DFT results

- amorphous indium gallium zinc oxide with an atomic ratio of In:Ga:Zn = 1:4:1, Ga atom (bonded to 6 O; 3.47 Å from the defect) at interstitial H (charge +1; as a hydroxyl; nearest metals Ga at 2.3 Å, In at 2.8 Å, Ga at 3.0 Å, Zn at 3.1 Å and Ga at 3.2 Å): r2SCAN (remark: such values missed their lab check; a learned potential made the glass; includes a lasting rearrangement of the glass; the sign means little, as η is near 1) C_Q(⁷¹Ga) -17.7 MHz, quadrupole asymmetry parameter η 0.92
- amorphous indium gallium zinc oxide with an atomic ratio of In:Ga:Zn = 3:1:1, Ga atom (bonded to 5 O; 3.05 Å from the defect) at interstitial H (charge -1; as a hydroxyl; nearest metals Zn at 2.3 Å, In at 2.5 Å, Zn at 2.5 Å, In at 2.7 Å and In at 3.0 Å): r2SCAN (remark: such values missed their lab check; a learned potential made the glass; metals trap two of the electrons, and in HSE06 such forms are almost never as stable as charge +1) C_Q(⁷¹Ga) -28.8 MHz, quadrupole asymmetry parameter η 0.31
- gallium zinc oxide (amorphous, 5 Ga per 1 Zn), Ga atom (bonded to 4 O; 3.79 Å from the defect) at an O vacancy (charge 0; the missing O was bonded to 2 Ga and 1 Zn; nearest metals Zn at 1.6 Å, Ga at 1.7 Å, Ga at 1.7 Å, Ga at 3.2 Å and Ga at 3.7 Å): r2SCAN (remark: such values missed their lab check; a learned potential made the glass) C_Q(⁷¹Ga) 18.2 MHz, quadrupole asymmetry parameter η 0.69
- gallium zinc oxide (amorphous, 2 Ga per 1 Zn), Ga atom (bonded to 4 O; 3.48 Å from the defect) at interstitial H (charge +1; as a hydroxyl; nearest metals Ga at 2.3 Å, Ga at 2.5 Å, Ga at 2.5 Å, Ga at 2.7 Å and Zn at 2.8 Å): LAK on r2SCAN geometries (remark: such values missed their lab check; a learned potential made the glass; includes a lasting rearrangement of the glass) C_Q(⁷¹Ga) -11.1 MHz
- indium gallium oxide (amorphous, 2 In per 1 Ga), Ga atom (bonded to 4 O at 1.83 to 1.86 Å), non-defective cell, melt-quench realization 7: r2SCAN with semicore states (remark: such values missed their lab check; a learned potential made the glass) C_Q(⁷¹Ga) -22.2 MHz
- gallium zinc oxide (amorphous, 1 Ga per 2 Zn), Ga atom (neighbours O at 1.82, 1.85 and 1.89 Å; H at 1.55 Å; nearest metal Zn at 2.97 Å; 1.55 Å from the defect) at an O vacancy holding two H (charge 0; as two H on metals; the missing O was bonded to 2 Ga and 1 Zn; nearest metals Zn at 1.7 Å, Ga at 2.3 Å, Ga at 2.3 Å, Zn at 3.4 Å and Ga at 3.4 Å): r2SCAN (remark: such values missed their lab check; a learned potential made the glass) C_Q(⁷¹Ga) -18.4 MHz, quadrupole asymmetry parameter η 0.66
- am-Ga₂O₃, Ga atom (bonded to 5 O; 3.44 Å from the defect) at an O vacancy holding one H (charge -1; as H on metal; the missing O was bonded to 3 Ga; nearest metals Ga at 1.6 Å, Ga at 1.9 Å, Ga at 2.1 Å, Ga at 3.2 Å and Ga at 3.4 Å): HSE06 on r2SCAN geometries (remark: such values missed their lab check; a learned potential made the glass; metals trap two of the electrons) C_Q(⁷¹Ga) -19.2 MHz
- amorphous In-Ga oxide (In:Ga = 1:2), Ga atom (bonded to 4 O at 1.81 to 1.91 Å), defect-free, quenched sample 5: r2SCAN with semicore states (remark: such values missed their lab check; a learned potential made the glass) C_Q(⁷¹Ga) 25.8 MHz